PET-OMat-S (machine-learned potential) predicts that tetragonal Ba4 P1 Pb1 (P4/mmm, #123) has a Voigt–Reuss–Hill shear modulus of 7.53 GPa, an aggregate Young's modulus Y (VRH) of 20.22 GPa, an elastic modulus C11 of 30.66 GPa, an elastic modulus C12 of 21.80 GPa, an elastic modulus C13 of 10.49 GPa and an elastic modulus C33 of 45.38 GPa.
SevenNet-0 (machine-learned potential) gives tetragonal Co1 Pb2 (I4/mcm, #140) a Voigt–Reuss–Hill shear modulus of 19.32 GPa, an aggregate Young's modulus Y (VRH) of 53.12 GPa, an elastic modulus C11 of 96.55 GPa, an elastic modulus C12 of 56.38 GPa, an elastic modulus C13 of 55.96 GPa and an elastic modulus C33 of 104.6 GPa.
PET-OMAD-S (machine-learned potential) predicts that tetragonal Ir4 Y3 Zr1 (P4/mmm, #123) has a Voigt–Reuss–Hill shear modulus of 45.42 GPa, an aggregate Young's modulus Y (VRH) of 123.3 GPa, an elastic modulus C11 of 179.6 GPa, an elastic modulus C12 of 122.3 GPa, an elastic modulus C13 of 125.8 GPa and an elastic modulus C33 of 198.3 GPa.
MACE-MPA-0 (machine-learned potential) predicts that PtRhCo8 (P4/m) (1 + 1 superlattice) has a Voigt–Reuss–Hill shear modulus of 106.8 GPa, an aggregate Young's modulus Y (VRH) of 273.9 GPa, a Poisson's ratio (Hill) of 0.282, a longitudinal sound velocity v_l (polycrystalline) of 5.729 km s⁻¹, a transverse sound velocity v_t of the polycrystalline aggregate of 3.155 km s⁻¹ and a θ_D from elastic constants of 458.4 K.
PET-OMat-S (machine-learned potential) gives monoclinic Co3 Fe3 Pt2 (P2_1/m, #11) (superlattice, 2/2 stacking) a Voigt–Reuss–Hill shear modulus of 110.3 GPa, an aggregate Young's modulus Y (VRH) of 280.0 GPa, a Poisson's ratio (Hill) of 0.269, a longitudinal sound velocity v_l (polycrystalline) of 5.147 km s⁻¹, a transverse sound velocity v_t of the polycrystalline aggregate of 2.893 km s⁻¹ and a θ_D from elastic constants of 423.8 K.
DFT-PBEsol predicts that tetragonal Ge1 Ru2 Si1 Zr1 (P4/mmm, #123) (superlattice, 1/1 stacking) has a Voigt–Reuss–Hill shear modulus of 69.54 GPa, an aggregate Young's modulus Y (VRH) of 186.3 GPa, a Poisson's ratio (Hill) of 0.339, a longitudinal sound velocity v_l (polycrystalline) of 5.878 km s⁻¹, a transverse sound velocity v_t of the polycrystalline aggregate of 2.899 km s⁻¹ and a θ_D from elastic constants of 386.0 K.
PET-OMAD-S (machine-learned potential) gives rhombohedral Ga1 Nb3 Pt1 Ta3 (R-3, #148) (superlattice, 2/2 stacking) a Voigt–Reuss–Hill shear modulus of 75.82 GPa, an aggregate Young's modulus Y (VRH) of 200.0 GPa, a Poisson's ratio (Hill) of 0.319, a longitudinal sound velocity v_l (polycrystalline) of 4.619 km s⁻¹, a transverse sound velocity v_t of the polycrystalline aggregate of 2.380 km s⁻¹ and a θ_D from elastic constants of 309.5 K.
Stillinger-Weber (force field) gives Hg2ZnCdS4 (Cm) (1 + 1 superlattice) a Voigt–Reuss–Hill shear modulus of 26.56 GPa, an aggregate Young's modulus Y (VRH) of 70.43 GPa, a maximum phonon frequency at Γ (simulation cell) of 423.5 cm^-1, a Poisson's ratio (Hill) of 0.326, a longitudinal sound velocity v_l (polycrystalline) of 4.068 km s⁻¹ and a transverse sound velocity v_t of the polycrystalline aggregate of 2.068 km s⁻¹.